DFT results

[RPA@r2SCAN] Zn3CuO4 (Pm-3m) (remark: doubtful: it includes the strain energy of another functional's geometry): ΔE_mix vs. Fm-3m ZnO and Fm-3m CuO = 13.04 meV/atom